Q: What does HSE06 on r2SCAN+rVV10 geometries give for layered hexagonal (held flat) Al0.75Sc0.25N with C on 4.17% of the anion sites and O on 4.17% of the anion sites (stress-free, Al36Sc12C2N44O2 SQS supercell, one configuration) (remark: this method missed its lab check)?
A: The computed energy gap (counting any defect levels) is 2.76 eV.